First-principles data

formula & space group & case & method & remark & surface energy σ [J m⁻²] \\
\hline
IrRh4In5 & P4/mmm & (101) surface, 12.2 Å film & HSE06 hybrid DFT & doubtful: it includes the strain energy of another functional's geometry & 1.88 \\
(100) GdRu$_4$Sn$_6$ surface & I$\bar{4}$2m, no. 121 & 10.2 Å thick layer & DFT (PBEsol) & - & 1.76 \\
ScPdAuAg & I-4m2 & (100) surface, 6.0 Å film & r2SCAN+D3(BJ) & - & 1.83 \\
(11$\bar{2}$0) NiCuF$_6$ surface & R$\bar{3}$, no. 148 & 4.9 Å thick layer & r2SCAN meta-GGA & - & 0.73 \\
KOsF6 & R-3 & (11-20) surface, 7.5 Å film & SevenNet-l3i5 (machine-learned potential) & doubtful & 0.13 \\
(101) Pt$_4$AuCu surface & P4/mmm, no. 123 & 10.7 Å thick layer & DFT (PBEsol) & - & 1.86 \\
(10$\bar{1}$0) MoPt$_5$ surface & P$\bar{6}$2m, no. 189 & 8.3 Å thick layer & r2SCAN+SOC & doubtful: it includes the strain energy of another functional's geometry & 2.10 \\
(001) Cs$_2$VF$_4$ surface & I4/mmm, no. 139 & 7.3 Å thick layer & vdW-DF2 & not the ground state; doubtful: it includes the strain energy of another functional's geometry & 0.17 \\